PBEsol on HSE06 geometries gives a pair made of a N substitutional on O and a Mg substitutional on Zr (NO–MgZr) in monoclinic zirconium oxide (space group P2₁/c) (charge 0, spin 1/2, on the O site with 3 Zr at a mean 2.09 Å, about C1 symmetry, nucleus: Zr with 6 O at 2.11 to 2.22 Å and 1 N at 2.24 Å, 2.24 Å from the atom with the most spin) (remark: the isotropic part lacks core polarization) a ⁹¹Zr dipolar hyperfine term T (A∥ = a_iso + 2T) of 0.50 MHz.